{"formula": "hydroxylated monoclinic HfO2(001), with 7.6 bridging OH per nm²", "case": "surface O atom (bonded to H and 2 Hf; donating an H bond to O; 0.3 Å below the adsorbate-free surface's top heavy atom) beside reacted HBr (split into Br (on Hf) and H (on O)), coverage 0.95 per nm²", "xc": "r2SCAN on r2SCAN+rVV10 geometries", "remark": "other products may be lower", "ground-state partial charge on O from Bader analysis [e]": -1.31, "q_Bader(O) with the core hole (hole charge included) [e]": -0.83}